Within HSE06, the Si–vacancy complex (Si_Ga–Va_In) in GaInO4Zn [#10] (with its cations ordered, on the In site with 6 O neighbours at a mean 2.19 Å, net spin 1 μB at charge -1 and 0 μB at charge -2) (remark: such values missed their lab check) is found to have an effective phonon energy (charge -1, along the -1/-2 configuration coordinate) of 26 meV, a relaxation energy (charge -2, from the geometry of charge -1) of 1.24 eV, a Huang Rhys factor (charge -2, from the geometry of charge -1) of 35 and an effective phonon energy (charge -2, along the -1/-2 configuration coordinate) of 32 meV.

A Tc-on-Si substitution in β-N4Si3 [#176] (net spin 1 μB at charge +2 and 2 μB at charge +1) was studied in r2SCAN (remark: one charge would lose its carrier to a band; such values missed their lab check), where its effective phonon energy (charge +2, along the +2/+1 configuration coordinate) equals 40 meV, its relaxation energy (charge +1, from the geometry of charge +2) equals 0.63 eV, its Huang Rhys factor (charge +1, from the geometry of charge +2) equals 12, its effective phonon energy (charge +1, along the +2/+1 configuration coordinate) equals 42 meV and its emission width at 0 K (electron capture at charge +2) equals 0.50 eV.

An In-on-Hf substitution in o-HfO2 [#29] (net spin 1 μB at charge 0 and 0 μB at charge -1) was studied in DD-r2SCAN (remark: the same atoms are lower as another defect; such values missed their lab check), where its effective phonon energy (charge 0, along the 0/-1 configuration coordinate) equals 25 meV, its relaxation energy (charge -1, from the geometry of charge 0) equals 1.32 eV, its Huang Rhys factor (charge -1, from the geometry of charge 0) equals 40, its effective phonon energy (charge -1, along the 0/-1 configuration coordinate) equals 28 meV and its emission width at 0 K (electron capture at charge 0) equals 0.53 eV.

Within r2SCAN, N on O's site in MgO [Fm-3m] (net spin 1 μB at charge +2 and 2 μB at charge +1) (remark: one charge is never the lowest (negative U); a lower electronic state was found; one vibration describes it poorly; one charge would lose its carrier to a band; such values missed their lab check) is found to have an effective phonon energy (charge +2, along the +2/+1 configuration coordinate) of 90 meV, a Huang Rhys factor (charge +1, from the geometry of charge +2) of 120 and an effective phonon energy (charge +1, along the +2/+1 configuration coordinate) of 45 meV.